CdInGaSe2Te2 (C2, no. 5), uniaxial [001] strain of -1.2% | DFT (PBEsol) (remark: without LO-TO splitting) | highest optical phonon frequency at Γ: 235 cm-1
Y2Pt3CuAl2 (P3m1) | DFT (PBEsol) | cell volume per atom: 18 Å^3/atom